* tetragonal BaBi₄Ti₄O₁₅: DFT-r2SCAN nearest neighbours (Ti–O) 1.77 Å, nearest neighbours (Bi–O) 2.30 Å, nearest neighbours (Ba–O) 2.73 Å
* CoGa₂IO₈ in Cmmm: DFT-r2SCAN r2SCAN gap without the coupling 0.73 eV
* potassium scandium bromide (K₃ScBr₆) in P2₁/c: r2SCAN+rVV10 shifted to the HSE06 gap refractive index at long wavelengths 1.74, electronic permittivity 3.03, refractive index at 589 nm 1.78, birefringence at long wavelengths 0.006, birefringence at 589 nm 0.007, Abbe number 27
* rubidium sodium iodide (Rb₂NaI₃) in Immm: r2SCAN+rVV10 calculated band gap 4.18 eV
* TeS2 in Pbcn: r2SCAN+rVV10 electron density of states mass 0.39 m_e, effective density of conduction states at 300 K 6.1e+18 per cm³, distance to the next conduction band 0.46 eV, hole mass 0.73 m_e, hole density of states mass 0.84 m_e, effective density of valence states at 300 K 1.9e+19 per cm³
* zirconium gallium antimonide (Zr₄GaSb) in P4/mcc: DFT-r2SCAN electrons per atom (filled shells, Zr 4d) 3.1, band centre from the Fermi level (filled shells, Zr 4d) -1.33 eV, electrons per atom (filled shells, Ga 4s) 1.1, band centre from the Fermi level (filled shells, Ga 4s) -6.44 eV, electrons per atom (filled shells, Ga 4p) 2.5, band centre from the Fermi level (filled shells, Ga 4p) -2.07 eV
* silver titanium telluride (Ag₃TiTe₄) in P-43m: r2SCAN+rVV10 unscreened plasma energy of free electrons 2.01 eV, lowest plasmon 0.80 eV, width of clear window above plasmon 0.00 eV, sunlight absorbed by an opaque piece 72 %, daylight through a 10 nm film 46 %, mean interband ε2 from 800 to 2500 nm 3.8
* ordered LaSe₀.₇₅S₀.₂₅ in Cmmm: r2SCAN+rVV10 mean Bader charge (La) 1.54 e, mean Bader charge (Se) -1.51 e, mean Bader charge (S) -1.64 e
* Sc-Fe-Al compound ScFe₄Al₈ in I4/mmm: r2SCAN+SOC spin magnetisation 0.43 T
* Y3RhPd2In2Sn in Amm2: DFT-r2SCAN mean Bader basin volume (Y) 15.8 Å³, mean Bader basin volume (Rh) 22.3 Å³, mean Bader basin volume (Pd) 26.4 Å³, mean Bader basin volume (In) 23.4 Å³, mean Bader basin volume (Sn) 24.5 Å³
* K3Ce2DySe6 in C2/m: r2SCAN+rVV10 volume 30.2 Å³ per atom
* Ni-Cu-Al compound Ni₃CuAl₄ in P4/mmm: DFT-r2SCAN interband ε2 (0.5 eV) 43, interband ε2 (0.75 eV) 13, interband ε2 (1 eV) 8.5, interband ε2 (1.25 eV) 8.9, interband ε2 (1.5 eV) 7.5, interband ε2 (2 eV) 14
* nickel aluminum boride (Ni₁₂AlB₅) in Immm: DFT-r2SCAN width of hyperbolic range 0.00 eV, mean interband ε2 from 800 to 2500 nm 57
* Cs2Ni(NO3)4 in P-1: DFT-HSE06 calculated band gap 5.00 eV
* Cs2GeP2 in Ibam: r2SCAN+rVV10 shifted to the HSE06 gap refractive index at long wavelengths 2.41, electronic permittivity 5.81, refractive index at 589 nm 2.66, birefringence at long wavelengths 0.302, birefringence at 589 nm 0.416, onset of direct absorption at 1 per μm 2.42 eV
* SrYAg10 in Pmmm: DFT-r2SCAN energy of formation -0.14 eV per atom
* cobalt nickel aluminum germanide (Co₃NiAlGe₃) in R3: DFT-r2SCAN sunlight absorbed by an opaque piece 50 %, daylight through a 10 nm film 24 %, width of hyperbolic range 0.00 eV, mean interband ε2 from 800 to 2500 nm 29
* ordered LiBr₀.₅Cl₀.₅ in P-4m2: r2SCAN shifted to the HSE06 gap refractive index at 589 nm (across c) 1.64, refractive index at 589 nm (along c) 1.65
* CaAgTi(PO4)3 in R3c: DFT-r2SCAN electron density of states mass 10 m_e, effective density of conduction states at 300 K 8.3e+20 per cm³, distance to the next conduction band of its spin 0.00 eV, hole mass 1.2 m_e, hole density of states mass 7.9 m_e, effective density of valence states at 300 K 5.5e+20 per cm³
* Eu3ZnNb2O9 in P-3m1: DFT-r2SCAN quadrupole coupling size (Nb) 5.09 MHz, highest NQR line (Nb) 0.849 MHz
* Mn₂Co₂RhIrAl₂ in P-4m2: DFT-r2SCAN volume 12.7 Å³ per atom
* SbP₅O₁₄ in Pnma: DFT-r2SCAN mean Bader basin volume (Sb) 15.0 Å³, mean Bader basin volume (P) 2.9 Å³, mean Bader basin volume (O) 15.9 Å³
* CsK2Mn(PO4)2 in C2/m: DFT-HSE06 calculated band gap 3.47 eV
* lithium plutonium bromide (Li₂PuBr₆) in P-31c: r2SCAN+rVV10 site moments (Pu) 4.02 μB, site moments (Br) -0.04 μB